According to DFT (r2SCAN), orthorhombic Nb3AcO9 (P2_12_12_1) has a formation energy per atom of -3.15 eV/atom.
According to DFT (r2SCAN), monoclinic Hf4Y2BaSe12 (C2/m) has a formation energy per atom of -1.81 eV/atom.
In experiments on AlCu (C2/m), the formation enthalpy is -9.8 kcal/mol (298 K). At the DFT (r2SCAN) level, cubic AlCu (Pm-3m) shows a formation energy per atom of -0.17 eV/atom.
At the r2SCAN+U level, monoclinic GaNiLa2O6 (P2_1/c) shows a formation energy per atom of -2.73 eV/atom.
At the r2SCAN+rVV10 level, rhombohedral Nb2NSe2 (R-3m) shows a formation energy per atom of -1.07 eV/atom.
At the DFT (r2SCAN) level, orthorhombic SnZnRb2O4 (C222_1) shows a formation energy per atom of -1.68 eV/atom.
At the DFT (r2SCAN) level, cubic PtThGe (F-43m) shows a formation energy per atom of -1.08 eV/atom.
According to DFT (r2SCAN), monoclinic Ti6InO4N4 (P2_1/m) has a formation energy per atom of -2.28 eV/atom.